First-principles data

Eu₂H₃Cl (P-3m1, No. 164), Se replacing Cl, 1 in 4 by DFT (PBEsol) → calculated gap between filled and empty levels 0.000 eV
indium gallium arsenide (InGa₄As₅) (Cm, No. 8), neutral vacancy on the As sublattice (site 2 of 5), 30-atom cell by r2SCAN meta-GGA → calculated gap between filled and empty levels 0.000 eV
Na3Mg2BiO6 (C2/m) by DD-r2SCANH → calculated gap between filled and empty levels 4.970 eV
germanium diselenide (GeSe₂) (I-42d, No. 122), Pd replacing Ge, 1 in 16 by r2SCANh → calculated gap between filled and empty levels 0.886 eV, net spin moment of the cell 2 μB, largest spin moment on one atom 0.485 μB
barium palladium telluride (BaPdTe) (P6₃/mmc, No. 194), Sr replacing Ba, 1 in 8 by DFT-LDA → calculated gap between filled and empty levels 0.000 eV
indium aluminum arsenide (In₃AlAs₄) (Cm, No. 8), neutral In-on-As antisite defect (site 4 of 8), 48-atom cell by HSE06 hybrid DFT → calculated gap between filled and empty levels 0.000 eV
LiAlSi (F-43m), Sb substituting for Si, 1 in 16 by WC → calculated gap between filled and empty levels 0.000 eV
BaAlSiF (P4/nmm), neutral F vacancy, 32-atom cell by HSE06 hybrid DFT → calculated gap between filled and empty levels 0.000 eV
indium aluminum antimonide (In₅Al₃Sb₈) (Amm2, No. 38), Se replacing Sb (site 4 of 6), 1 in 16 by DFT (PBEsol) → calculated gap between filled and empty levels 0.000 eV
Cd₂ZnS₂Te (P3m1, No. 156) by r2SCAN+SOC → calculated gap between filled and empty levels 0.000 eV
Ga₄NP₂As (Cm, No. 8), S replacing P (site 2 of 4), 1 in 12 by DFT (PBEsol) → calculated gap between filled and empty levels 0.000 eV
SrBiFeTiO₆ (R3, No. 146) by TM (remark: not the ground state) → calculated gap between filled and empty levels 0.000 eV
wolframite-type gallium tantalate, Al replacing Ta, 1 in 4 by HISS → calculated gap between filled and empty levels 3.159 eV, net spin moment of the cell 2 μB, largest spin moment on one atom 0.818 μB
Ga2PSb (P3m1) by DFT-LDA → calculated gap between filled and empty levels 0.000 eV
RuPdGeSi (Pmn2₁, No. 31) by HSE06 hybrid DFT → calculated gap between filled and empty levels 0.036 eV
magnesium cobalt fluoride (MgCoF₅) (C2/c, No. 15) by DFT (PBEsol) (remark: not the ground state) → calculated gap between filled and empty levels 0.264 eV